Calculated properties

intermetallic ScAl [Pm-3m], suspended (100)-oriented film, 1.18 nm in thickness,, 7 atomic layers thick, Al-terminated top and bottom, current in the [011] direction at 300 K by r²SCAN (remark: not checked against measurements) -> conductance per unit width in the ballistic limit (Fermi energy shifted by -0.2 eV) 7.08 G₀/nm, conductance per unit width in the ballistic limit (Fermi energy shifted by -0.1 eV) 6.50 G₀/nm, conductance per unit width in the ballistic limit (Fermi energy shifted by +0.1 eV) 5.80 G₀/nm, conductance per unit width in the ballistic limit (Fermi energy shifted by +0.2 eV) 5.76 G₀/nm
niobium silicide NbSi2 [P6_222], suspended (10-10)-oriented film, 0.79 nm in thickness,, 11-layer slab, Si-terminated on both sides, outermost Si–Si interlayer spacing 0.66 Å before relaxation, transport along [1-210] at 300 K by r²SCAN (remark: not checked against measurements) -> conductance per unit width in the ballistic limit (Fermi energy shifted by -0.2 eV) 4.03 G₀/nm, conductance per unit width in the ballistic limit (Fermi energy shifted by -0.1 eV) 2.88 G₀/nm, conductance per unit width in the ballistic limit (Fermi energy shifted by +0.1 eV) 2.23 G₀/nm, conductance per unit width in the ballistic limit (Fermi energy shifted by +0.2 eV) 2.22 G₀/nm
tantalum arsenide TaAs [I4_1md], suspended (001)-oriented film, 1.17 nm in thickness,, thickness: 8 atomic layers, termination: asymmetric (Ta on top), top-side adsorbate: ordered O at 8.4 atoms/nm², temperature: 300 K, transport axis: in-plane <100> with the lower conductance by RPBE on rescaled r2SCAN geometries (remark: not checked against measurements) -> ballistic conductance divided by width (Gb/W) 4.48 G₀/nm, ballistic conductance per unit cross-sectional area 0.294 ×10¹⁵ S/m², ballistic conductance per unit area normalised by its bulk value 7.25, electrical conductivity normalized to the bulk value for the same constant relaxation time 7.02
intermetallic AuAl2 [Fm-3m], suspended (100)-oriented film, 1.1 nm in thickness,, 7 atomic layers thick, Al-terminated top and bottom, current in the [001] direction at 300 K by RPBE on rescaled r2SCAN geometries (remark: not checked against measurements) -> conductance per unit width in the ballistic limit (Fermi energy shifted by -0.2 eV) 12.2 G₀/nm, conductance per unit width in the ballistic limit (Fermi energy shifted by -0.1 eV) 11.7 G₀/nm, conductance per unit width in the ballistic limit (Fermi energy shifted by +0.1 eV) 11.4 G₀/nm, conductance per unit width in the ballistic limit (Fermi energy shifted by +0.2 eV) 11.2 G₀/nm
Ir [Fm-3m], free-standing 5.12 nm thick (111) film, 23 atomic layers, 300 K, current along [10-1] by PBEsol + non-self-consistent spin-orbit coupling on rescaled r2SCAN geometries (remark: not checked against measurements) -> conductance per unit width in the ballistic limit (Fermi energy shifted by -0.2 eV) 111 G₀/nm, conductance per unit width in the ballistic limit (Fermi energy shifted by -0.1 eV) 109 G₀/nm, conductance per unit width in the ballistic limit (Fermi energy shifted by +0.1 eV) 108 G₀/nm, conductance per unit width in the ballistic limit (Fermi energy shifted by +0.2 eV) 110 G₀/nm
Al3Hf [I4/mmm], free-standing 1.88 nm thick (101) film, D022 structure, 21 atomic layers, both faces Al-terminated and cut 0.90 Å above the next Al layer, 300 K, current along [1-1-1] by r²SCAN (remark: not checked against measurements; partly reconstructed from the ideal cut) -> ballistic conductance divided by width (Gb/W) 9.00 G₀/nm, ballistic conductance per unit cross-sectional area 0.371 ×10¹⁵ S/m², ballistic conductance per unit area normalised by its bulk value 0.764, electrical conductivity normalized to the bulk value for the same constant relaxation time 0.611
Co [P6_3/mmc], suspended (0001)-oriented film, 1.19 nm in thickness,, slab of 6 atomic layers, ordered N adlayer (9.6 atoms/nm²) on the top surface, 300 K, transport along [11-20] by RPBE on rescaled PBEsol geometries (remark: not checked against measurements) -> conductance per unit width in the ballistic limit (Fermi energy shifted by -0.2 eV) 13.6 G₀/nm, conductance per unit width in the ballistic limit (Fermi energy shifted by -0.1 eV) 13.6 G₀/nm, conductance per unit width in the ballistic limit (Fermi energy shifted by +0.1 eV) 13.5 G₀/nm, conductance per unit width in the ballistic limit (Fermi energy shifted by +0.2 eV) 13.8 G₀/nm